1. HfSe2, sheet, +1.6% uniaxial strain in its plane, at right angles to a shortest lattice vector: DFT (PBE) calculated smallest direct gap 1.297 eV
2. 2H-tungsten disulphide: GFN1-xTB (tight binding) (remark: doubtful: it relaxed to a cell whose proportions differ from the given one's by over 8%) calculated smallest direct gap 2.151 eV [experimental value: smallest direct gap = 2.0 eV (300 K, A exciton transition energy, exciton binding not added)]
3. cinnabar HgTe (P3121): GW (G₀W₀@PBEsol) calculated smallest direct gap 1.245 eV [experimental value: HgTe (F-43m): band gap = 0.0 eV (300 K)]
4. rutile TiO2 (P42/mnm), -0.8% uniaxial strain along [001]: r2SCAN meta-GGA calculated smallest direct gap 2.238 eV [experimental value: unstrained TiO2 (rutile, P42/mnm): smallest direct gap = 3.2 eV]